{"formula": "R-3m Sb2Te3(0001) on R3m GeTe(11-20)", "xc": "r²SCAN+rVV10", "interfacial work of separation [J/m²]": 0.31, "minimum interfacial distance [Å]": 3.36, "interfacial dipole energy [eV]": -0.07}
{"formula": "rhombohedral B13C2 (01-15) on top of cubic MgO (100)", "xc": "r²SCAN+rVV10 with HSE06 band edges", "remark": "this method failed a lab check: a barrier's change between two metals on one substrate", "Schottky barrier height for electrons [eV]": 2.55, "Schottky barrier height for holes [eV]": 4.15}
{"formula": "monolayer PtSTe stacked on monolayer WSi2N4", "xc": "r²SCAN+rVV10 with HSE06 band edges", "remark": "this method failed a lab check: barrier for holes", "VBO (WSi2N4 relative to PtSTe) [eV]": -0.782}
{"formula": "1L-BiOBr in contact with Fe (110)", "xc": "r²SCAN+rVV10", "unrelaxed work of separation W_sep [J/m²]": 0.626, "interlayer spacing at the contact [Å]": 2.455, "WF of the contact [eV]": 5.040, "shift of the vacuum level caused by the 2D overlayer [eV]": -0.756}
{"formula": "junction between Y0.5Bi0.5InO3 and Ba0.5Sr0.5TiO3 grown on Ba0.5Sr0.5TiO3(001)", "xc": "a dielectric-dependent hybrid + SOC", "VBO (Y0.5Bi0.5InO3 relative to Ba0.5Sr0.5TiO3) [eV]": 0.568, "calculated bandgap of Y0.5Bi0.5InO3 [eV]": 4.194, "calculated bandgap of Ba0.5Sr0.5TiO3 [eV]": 3.286}
{"formula": "interface between Lu5Si3 and Si (100), with Bi segregated at the interface", "xc": "r2SCAN", "areal energy density of the interface [J/m²]": 0.98}
{"formula": "InSe (0001) (P63/mmc)/tetragonal Ba2ZrO4 (001) stack", "xc": "r²SCAN+rVV10", "interfacial work of separation [J/m²]": 0.30, "minimum interfacial distance [Å]": 3.16, "interfacial dipole energy [eV]": 0.68}
{"formula": "hexagonal SrAg5 (11-21)/tetragonal Pd4S (100) stack", "xc": "r²SCAN+rVV10", "interfacial work of separation [J/m²]": 2.78, "minimum interfacial distance [Å]": 2.67, "ΔΦ (SrAg5 relative to Pd4S) [eV]": -1.35}
{"formula": "interface between K (110) and NbB (010)", "xc": "r²SCAN+rVV10", "interfacial work of separation [J/m²]": 0.82, "adhesion work (no more than twice the surface energy of the metal) [J/m²]": 0.26, "θc [°]": 0, "metal–substrate distance [Å]": 3.32}
{"formula": "Pm-3m Ba3SnO(100) on Pmc21 AlInN2(010) [wurtzite (10-10)]", "xc": "r²SCAN+rVV10", "remark": "this method failed a lab check: work of separation", "interfacial work of separation [J/m²]": 1.83}
{"formula": "tetragonal YB4 (100)/hexagonal Sc2O2S (0001) stack", "xc": "r²SCAN+rVV10", "remark": "this method failed a lab check: work of separation", "interfacial work of separation [J/m²]": 0.96}
{"formula": "hexagonal Co (0001) on top of hexagonal InN (0001)A", "xc": "r²SCAN+rVV10 with HSE06 band edges", "remark": "this method failed a lab check: a barrier's change between two metals on one substrate", "Schottky barrier height for electrons [eV]": -0.24, "Schottky barrier height for holes [eV]": 0.92}
{"formula": "P21/c Pt5Se4(001) on Amm2 BaTiO3(010)", "xc": "r²SCAN+rVV10 with HSE06 band edges", "remark": "this method failed a lab check: a barrier's change between two metals on one substrate", "Schottky barrier height for electrons [eV]": 1.06, "Schottky barrier height for holes [eV]": 2.46}
{"formula": "a-Sc0.6Si0.4O1.03N0.44/GaN interface", "xc": "r²SCAN with hybrid band edges", "remark": "a learned potential made the glass", "VBO (GaN relative to Sc0.6Si0.4O1.03N0.44) [eV]": -0.091}
{"formula": "In substituting for Ge or Si at the Ti5Si3(0001)/Si0.5Ge0.5(111) interface", "case": "1.88×10¹⁴ per cm²", "xc": "HSE06", "remark": "another sort of site lies lower; the contact is strongly strained; an idealized interface; the same calculation in r2SCAN failed its lab check", "E_seg (relative to bulk Si0.5Ge0.5) [eV]": -1.55, "E_seg (relative to bulk Ti5Si3) [eV]": -1.82, "dopant energy in bulk Ti5Si3 relative to bulk Si0.5Ge0.5 [eV]": 0.27}
{"formula": "cubic MnO (100)/tetragonal ZnGa2Te4 (100) stack", "xc": "r²SCAN+rVV10", "interfacial work of separation [J/m²]": 0.38, "minimum interfacial distance [Å]": 2.81, "interfacial dipole energy [eV]": -1.67}
{"formula": "orthorhombic Ca2SiO4 (100)/rhombohedral TlErS2 (0001) stack", "xc": "r²SCAN+rVV10", "interfacial work of separation [J/m²]": 0.52, "minimum interfacial distance [Å]": 2.57, "interfacial dipole energy [eV]": -0.86}
{"formula": "R3c LiNbO3(11-20) on P21/c ZrO2(110)", "xc": "r²SCAN+rVV10 with HSE06 band edges", "VBO (LiNbO3 relative to ZrO2) [eV]": -0.70, "CBO (LiNbO3 relative to ZrO2) [eV]": -0.87}
{"formula": "trigonal Hf2N2S (0001)/trigonal CaZn2P2 (0001)", "xc": "r²SCAN+rVV10 with HSE06 band edges", "VBO (Hf2N2S relative to CaZn2P2) [eV]": -0.93, "CBO (Hf2N2S relative to CaZn2P2) [eV]": -0.68}
{"formula": "tetragonal Zr3GeO8 (101)/cubic Pt (111) stack", "xc": "r²SCAN+rVV10", "remark": "this method missed its lab check", "total (electronic + ionic) dielectric constant of the film's bulk phase along the interface normal": 24.4, "surface-normal component of the film material's bulk electronic dielectric tensor": 4.86}
{"formula": "cubic Bi2Ru2O7 (111) on top of tetragonal LaOF (101)", "xc": "r²SCAN+rVV10 with HSE06 band edges", "remark": "this method failed a lab check: a barrier's change between two metals on one substrate", "Schottky barrier height for electrons [eV]": 4.07, "Schottky barrier height for holes [eV]": 2.32}
{"formula": "P63/mmc ZrNi3(10-10) on R-3c TeO3(10-11)", "xc": "r²SCAN+rVV10 with HSE06 band edges", "remark": "this method failed a lab check: a barrier's change between two metals on one substrate", "Schottky barrier height for electrons [eV]": -0.38, "Schottky barrier height for holes [eV]": 3.53}
{"formula": "trigonal Pr2O2S (0001)/tetragonal Ba2HfS4 (001)", "xc": "r²SCAN+rVV10 with HSE06 band edges", "remark": "4f levels left out", "VBO (Pr2O2S relative to Ba2HfS4) [eV]": -0.45, "CBO (Pr2O2S relative to Ba2HfS4) [eV]": 1.80}
{"formula": "cubic Ag (111)/tetragonal CuAl2 (110) stack", "xc": "r²SCAN+rVV10", "interfacial work of separation [J/m²]": 2.39, "minimum interfacial distance [Å]": 2.61, "ΔΦ (Ag relative to CuAl2) [eV]": 0.19}
{"formula": "hexagonal TaB2 (0001)/4H SiC (0001)A stack", "xc": "r²SCAN+rVV10", "remark": "this method failed a lab check: work of separation", "interfacial work of separation [J/m²]": 5.48}
{"formula": "junction between YAl0.25In0.75O3 and PbHfO3 grown on BaHf0.5Ge0.5O3(001)", "xc": "a dielectric-dependent hybrid + SOC", "VBO (YAl0.25In0.75O3 relative to PbHfO3) [eV]": -0.783, "calculated bandgap of YAl0.25In0.75O3 [eV]": 5.138, "calculated bandgap of PbHfO3 [eV]": 3.460}
{"formula": "orthorhombic LaGaO3 (001)/tetragonal CdZnTe2 (100) [zincblende (110)]", "xc": "r²SCAN+rVV10 with HSE06 band edges", "VBO (LaGaO3 relative to CdZnTe2) [eV]": -2.78, "CBO (LaGaO3 relative to CdZnTe2) [eV]": 1.19}
{"formula": "P42/nmc ZrO2(001) on I41/a CaZnF4(001)", "xc": "r²SCAN+rVV10 with HSE06 band edges", "VBO (ZrO2 relative to CaZnF4) [eV]": 1.72, "CBO (ZrO2 relative to CaZnF4) [eV]": -0.42}
{"formula": "tetragonal Mo5Ge3 (100)/cubic MgPd (100) stack", "xc": "r²SCAN+rVV10", "interfacial work of separation [J/m²]": 2.74, "minimum interfacial distance [Å]": 2.42, "ΔΦ (Mo5Ge3 relative to MgPd) [eV]": -0.45}
{"formula": "cubic V3Ge (110)/cubic BaO (100) stack", "xc": "r²SCAN+rVV10", "remark": "this method failed a lab check: work of separation", "interfacial work of separation [J/m²]": 2.01}
{"formula": "interface between Nb (110) and SnO2 (100)", "xc": "r²SCAN+rVV10", "remark": "the interface didn't stay intact; this method failed its lab check", "interfacial work of separation [J/m²]": 4.13, "adhesion work (no more than twice the surface energy of the metal) [J/m²]": 4.13, "θc [°]": 48}
{"formula": "interface between Ti2AlN and Si (110)", "xc": "r²SCAN with HSE06 band edges", "remark": "this method failed its lab check", "Schottky barrier height for electrons [eV]": 0.28, "Schottky barrier height for holes [eV]": 0.84}